- Cu$_{4}$PtCa (P-6m2), (11-21) slab: r2SCAN meta-GGA work function φ 3.86 eV
- 2H-AlP, (10-10) slab: r2SCAN meta-GGA VBM depth below vacuum 5.90 eV
- RbCuZrS3 (P21/m), (100) surface: r2SCAN meta-GGA γ$_{surf}$ 0.37 J m-2
- Sn$_{2}$Ge$_{9}$Si$_{2}$ (P222$_{1}$): HSEsol cell volume per atom 24.0 Å3/atom
- Cu$_{8}$Pt (P-3m1), (0001) slab: r2SCAN meta-GGA H adsorption energy (r2SCAN) -0.39 eV, S adsorption energy (r2SCAN) -1.56 eV, r2SCAN-calculated ΔΔE_ads(H − S) 1.17 eV
- VSrTlO$_{4}$ (P2$_{1}$2$_{1}$2$_{1}$): r2SCAN meta-GGA ΔH$_{f}$ -2.60 eV/atom
- kyawthuite (BiSbO4) (C2/c): r2SCAN meta-GGA clamped-ion permittivity ε$_{∞}$ computed with the r2SCAN functional 5.00
- Hf5Zr3As2N8Te2 (P3m1): r2SCAN meta-GGA ΔH$_{f}$ -1.60 eV/atom
- Sc$_{15}$MnGdBa$_{15}$O$_{40}$ (P1), (001) slab: r2SCAN meta-GGA γ$_{surf}$ 0.99 J m-2
- Ba4Sb6O19 (I23): r2SCAN meta-GGA ΔH$_{f}$ -2.15 eV/atom
- Li10Sr5Ge4SiO20 (C2): r2SCAN meta-GGA modulus of elasticity in shear 55 GPa, Young's modulus (Y) 137 GPa
- AuPt$_{5}$Ti$_{5}$LuGe$_{6}$ (R3m): r2SCAN meta-GGA bulk modulus K 149 GPa
- Pt$_{4}$Ru (P4/nmm): r2SCAN meta-GGA bulk modulus K 284 GPa
- SnMgP$_{2}$ (Pna2$_{1}$), (010) slab: r2SCAN meta-GGA γ$_{surf}$ 0.71 J m-2
- Ge$_{2}$As$_{2}$S$_{6}$ClF (P-1), (001) slab: HSE06, as a correction to r2SCAN+rVV10 (remark: the crystal distorts in a learned potential) ionisation energy (IE) of the most stable crystal face calculated with HSE06 6.63 eV, HSE06 electron affinity 3.30 eV
- CeLiCs$_{2}$F$_{6}$ (Fm-3m): r2SCAN+U cell volume per atom 17.9 Å3/atom
- ZnH$_{2}$ (I-42d): r2SCAN+rVV10 cell volume per atom 11.4 Å3/atom
- Mg$_{2}$Cs$_{2}$S$_{3}$ (C2/m): HSE06 hybrid DFT calculated E$_{g}$^dir 3.94 eV
- BeCN$_{2}$ (P2$_{1}$/c): HSE06 hybrid DFT calculated energy band gap 2.75 eV
- W$_{3}$TaCsS$_{8}$ (P-6m2): r2SCAN+rVV10 magnetic moment per atom 0.00 μ_B/atom
- GaSr$_{3}$N$_{3}$ (P2$_{1}$/c): HSE06 hybrid DFT calculated energy band gap 2.75 eV
- GaCuSi$_{2}$P$_{4}$ (I-4): r2SCAN meta-GGA magnetic moment per atom 0.00 μ_B/atom
- PdCa$_{4}$O$_{6}$ (R-3c): HSE06 hybrid DFT calculated E$_{g}$^dir 3.59 eV
- TlNaO$_{2}$ (R-3m), (10-14) slab: r2SCAN meta-GGA VBM depth below vacuum 5.23 eV
- Be$_{5}$MgSr$_{3}$As$_{6}$ (P31m): r2SCANh calculated E$_{g}$^dir 2.24 eV, calculated E$_{g}$^SOC 1.37 eV, crystallographic density D$_{x}$ 4.30 g/cm³, energy relative to competing phases 43 meV atom⁻¹
- TaScYb$_{2}$O$_{6}$ (R3): r2SCAN meta-GGA bulk modulus K 166 GPa
- Mg$_{13}$TeS$_{12}$ (C2/m): r2SCAN, harmonic min ω$_{opt}$(Γ) (r2SCAN, < 0 if imaginary) 61 cm^-1, r2SCAN frequency of the highest-lying Γ phonon before the LO-TO correction 394 cm^-1, r2SCAN frequency of the softest cell-doubling mode (imaginary shown as negative) 33 cm^-1, frequency of the leading phonon instability in r²SCAN (negative, 0 if no mode is unstable) 0 cm^-1, upper limit of the r2SCAN phonon spectrum 409 cm^-1, first moment of the normalized r2SCAN phonon density of states 217 cm^-1
- TiLa$_{2}$N$_{3}$ (Immm): r2SCAN meta-GGA cell volume per atom 15.8 Å3/atom
- NaCsTeOF$_{6}$ (Cmc2$_{1}$): r2SCAN meta-GGA ΔH$_{f}$ -2.38 eV/atom
- Na3O(N3) (P4/mbm): HSE06 hybrid DFT calculated E$_{g}$^dir 3.64 eV
- Ti$_{8}$Ga$_{2}$C$_{4}$Bi$_{3}$ (R3), (0001) slab, slab: large: r2SCAN meta-GGA Cl adsorption energy (r2SCAN) 0.18 eV, *OH adsorption energy ΔE from r2SCAN -1.88 eV, r²SCAN adsorption energy difference ΔE_Cl − ΔE_OH 2.06 eV
- Cu$_{2}$ZrScGeSi (I4mm): r2SCAN meta-GGA modulus of elasticity in shear 79 GPa, Young's modulus (Y) 197 GPa